Simulation summary

DFT (PBEsol) predicts that Sr2Li2AlSn (P63mc) has a volume of 27.5 Å³/atom.